Calculated properties

Crystal & Symmetry & Theory & Result \\
\hline
tetragonal ordered Hf2.5Ti0.5In2 & P4/mmm & r²SCAN & titanium electric field gradient (V_zz) -1.75 ×10²¹ V/m²; η_Q(Ti) 0.00; absolute value of eQV_zz/h at the titanium nucleus 10.4 MHz; maximum titanium nuclear quadrupole resonance (NQR) frequency 2.24 MHz \\
orthorhombic TiCuBaSe3 & Cmcm & r²SCAN & barium electric field gradient (V_zz) 2.29 ×10²¹ V/m²; η_Q(Ba) 0.46; absolute value of eQV_zz/h at the barium nucleus 13.1 MHz; maximum barium nuclear quadrupole resonance (NQR) frequency 6.75 MHz; copper electric field gradient (V_zz) 0.172 ×10²¹ V/m²; η_Q(Cu) 0.68 \\
La2Pt4Ga3Si & P-4m2 & r²SCAN & lanthanum electric field gradient (V_zz) 3.54 ×10²¹ V/m²; η_Q(La) 0.05; absolute value of eQV_zz/h at the lanthanum nucleus 17.6 MHz; maximum lanthanum nuclear quadrupole resonance (NQR) frequency 3.78 MHz; silicon electric field gradient (V_zz) -1.69 ×10²¹ V/m²; η_Q(Si) 0.00 \\
tetragonal IrVTi2 & P4/mmm & r²SCAN & titanium electric field gradient (V_zz) 0.28 ×10²¹ V/m²; η_Q(Ti) 0.00; absolute value of eQV_zz/h at the titanium nucleus 1.70 MHz; maximum titanium nuclear quadrupole resonance (NQR) frequency 0.364 MHz; vanadium electric field gradient (V_zz) 4.59 ×10²¹ V/m²; η_Q(V) 0.00 \\